Within r²SCAN+rVV10, a free-standing brookite TiO2 nanosheet with (210) faces and 4 cation layers (indices in the a, b, c = 9.2, 5.4, 5.1 Å setting, adsorbate-free) (remark: not checked against measurements) is found to have a surface stress along the cell's 5.12 Å edge (positive if tensile) of -3.04 N/m, a surface stress perpendicular to the cell's 5.12 Å edge (positive if tensile) of 0.06 N/m and a magnitude of the shear surface stress along the cell's 5.12 Å edge of 0.00 N/m.